DFT results

1. hexagonal KZnN (space group P6_3/mmc): r2SCAN density 4.00 g/cc, ΔE vs. competing phases 116 meV atom⁻¹, crystal binding energy relative to isolated atoms 2.40 eV per atom